First-principles data

Calculations on a Ga atom (neighbours O at 1.80, 1.91, 1.98, 2.03 and 2.09 Å; nearest metal Ga at 2.99 Å; 2.48 Å from the defect) at interstitial H (charge +1; as a hydroxyl; nearest metals Zn at 2.5 Å, Ga at 2.5 Å, Zn at 2.5 Å, Zn at 2.6 Å and Ga at 2.8 Å) in amorphous Ga-Zn-O with Ga:Zn = 1:1 with r2SCAN meta-GGA (remark: such values missed their lab check; a learned potential made the glass; includes a lasting rearrangement of the glass) yield a ⁷¹Ga C_Q of -12.5 MHz and an electric field gradient asymmetry parameter of 0.84.
With LAK on r2SCAN geometries, we obtain for a Ga atom (bonded to 4 O; 2.55 Å from the defect) at interstitial H (charge -1; as a hydroxyl; nearest metals Zn at 2.3 Å, Zn at 2.4 Å, Ga at 2.5 Å, Ga at 2.6 Å and Zn at 2.7 Å) in amorphous phase of In-Ga-Zn-O with 2:3:1 cation stoichiometry (remark: such values missed their lab check; a learned potential made the glass; metals trap two of the electrons, and in HSE06 such forms are almost never as stable as charge +1; the sign means little, as η is near 1) a ⁷¹Ga C_Q of 21.7 MHz.
Calculations on a Ga atom (bonded to 4 O; 3.94 Å from the defect) at an O vacancy (charge +2; the missing O was bonded to 3 In; nearest metals In at 2.3 Å, In at 2.6 Å, Ga at 2.9 Å, In at 3.3 Å and Ga at 3.4 Å) in amorphous In-Ga oxide (In:Ga = 2:1) with HSE06 on r2SCAN geometries (remark: such values missed their lab check; a learned potential made the glass) yield a ⁷¹Ga C_Q of -18.0 MHz.
Calculations on a Ga atom (bonded to 4 O at 1.81 to 1.91 Å) in amorphous In-Ga-O with In:Ga = 1:5 (defect-free, melt-quenched sample 6) with HSE06 on r2SCAN geometries (remark: such values missed their lab check; a learned potential made the glass) yield a ⁷¹Ga C_Q of 27.5 MHz.
With r2SCAN meta-GGA, we obtain for a Ga atom (bonded to 5 O; to 6 O without the defect; 3.65 Å from the defect) at an O vacancy holding one H (charge +1; as H on metal; the missing O was bonded to 1 In, 2 Ga and 1 Zn; nearest metals Ga at 1.8 Å, In at 2.3 Å, Ga at 2.8 Å, Zn at 2.9 Å and Zn at 3.2 Å) in amorphous phase of In-Ga-Zn-O with 1:4:1 cation stoichiometry (remark: such values missed their lab check; a learned potential made the glass) a ⁷¹Ga C_Q of 19.4 MHz and an electric field gradient asymmetry parameter of 0.37.
Calculations on a Ga atom (bonded to 4 O at 1.81 to 1.94 Å) in amorphous Ga-Zn oxide (Ga:Zn = 2:1) (defect-free, quenched sample 6) with HSE06 on r2SCAN geometries (remark: such values missed their lab check; a learned potential made the glass) yield a ⁷¹Ga C_Q of 22.4 MHz.
Calculations on a Ga atom (neighbours O at 1.85, 1.91 and 1.93 Å; H at 1.57 Å; nearest metal Ga at 3.00 Å; 1.57 Å from the defect) at an O vacancy holding one H (charge +1; as H on metal; the missing O was bonded to 1 In and 2 Ga; nearest metals Ga at 1.9 Å, In at 2.3 Å, Ga at 2.8 Å, In at 3.5 Å and In at 3.6 Å) in amorphous In-Ga-O with In:Ga = 1:1 with r2SCAN meta-GGA (remark: such values missed their lab check; a learned potential made the glass) yield a ⁷¹Ga C_Q of -27.6 MHz and an electric field gradient asymmetry parameter of 0.24.
Calculations on a Ga atom (bonded to 5 O at 1.82 to 2.12 Å) in amorphous In-Ga-O with In:Ga = 1:2 (defect-free, melt-quenched sample 4) with HSE06 on r2SCAN geometries (remark: such values missed their lab check; a learned potential made the glass) yield a ⁷¹Ga C_Q of 15.6 MHz.